Calculations on CaFe3Si2 in P63/mmc with r2SCAN meta-GGA yield a magnetisation μ0M of 0.74 T and a spin polarization at the Fermi level of -22 %.
With r²SCAN+rVV10, we obtain for ordered K1.5Na0.5TlBr3 in C2/m a splitting of the top two valence bands of 0.00 eV.
With r²SCAN+U+rVV10 shifted to the HSE06 gap, we obtain for NaPbMnBr5 in C2/c an absorption threshold for vertical transitions at α = 1 μm⁻¹ of 4.11 eV, a calculated optical absorption onset relative to Eg of 0.01 eV, an absorption threshold for vertical transitions at α = 10 μm⁻¹ of 4.41 eV, a direct optical absorption coefficient α at λ = 589 nm of 0.00 per μm and an ideal solar cell efficiency η (thickness L = 0.5 μm, direct absorption) of 0.0 %.
Calculations on In3Bi2 in C2/c with r²SCAN+rVV10 yield an ε2^inter(0.5 eV) of 92, an ε2^inter(0.75 eV) of 59, an ε2^inter(1 eV) of 52, an ε2^inter(1.25 eV) of 47, an ε2^inter(1.5 eV) of 42 and an ε2^inter(2 eV) of 31.
Calculations on SrLaCuSe2S in Cmcm with r²SCAN+rVV10 shifted to the HSE06 gap yield a calculated optical absorption onset relative to Eg of 0.59 eV, an absorption threshold for vertical transitions at α = 10 μm⁻¹ of 3.51 eV, a direct optical absorption coefficient α at λ = 589 nm of 0.00 per μm and an ideal solar cell efficiency η (thickness L = 0.5 μm, direct absorption) of 8.3 %.
Calculations on C13H8N4O in P-1 with r²SCAN+rVV10 shifted to the HSE06 gap yield a long-wavelength refractive index of 1.80, an electronic contribution to the dielectric constant of 3.24, an index of refraction at 589 nm of 1.85, a birefringence Δn at long wavelengths of 0.364, an optical birefringence at 589 nm of 0.407 and an Abbe value of 24.
Calculations on Cs3BaPb2F9 in P-3m1 with r2SCAN meta-GGA yield an electron effective mass in the ab plane of 1.3 m₀ and an effective electron mass in the c direction of 2.2 m₀.
Calculations on Sr2Au6Zn3 in R-3c with r2SCAN meta-GGA yield a shear modulus of 24.6 GPa, an elastic modulus (E) of 67.3 GPa, a Poisson's ratio of 0.37, a calculated density of 11.4 g/cc, a bulk modulus (K) of 86.3 GPa and a universal anisotropy index (5G_V/GR + KV/KR − 6) of 0.52.
Calculations on La4CoZn3 in P4/mmm with r2SCAN meta-GGA yield an orbital-resolved DOS at EF for La 5d (eV⁻¹ per La atom) of 1.11, an orbital-resolved DOS at EF for La 4f (eV⁻¹ per La atom) of 0.11, an orbital-resolved DOS at EF for Co 3d (eV⁻¹ per Co atom) of 0.26 and an orbital-resolved DOS at EF for Zn 3d (eV⁻¹ per Zn atom) of 0.018.
With r²SCAN+rVV10, we obtain for Bi2TeS2 in R-3m an energy above the convex hull of 87 meV atom⁻¹, a cohesive energy of 3.06 eV per atom, a calculated density of 7.00 g/cc and an energy of formation including the spin-orbit interaction of -0.192 eV per atom.
Calculations on BaAuSF in Cmme with r2SCAN meta-GGA yield an average volume of barium atoms by Bader partitioning of 24.4 Å^3, an average volume of gold atoms by Bader partitioning of 23.2 Å^3, an average volume of sulfur atoms by Bader partitioning of 26.6 Å^3 and an average volume of fluorine atoms by Bader partitioning of 14.9 Å^3.
With r2SCAN meta-GGA, we obtain for ordered Hf0.5Zr0.5Sb0.5P0.5 in P63mc a NN Hf–P separation of 2.58 angstrom, a NN Zr–P separation of 2.61 angstrom and a NN Hf–Sb separation of 2.93 angstrom.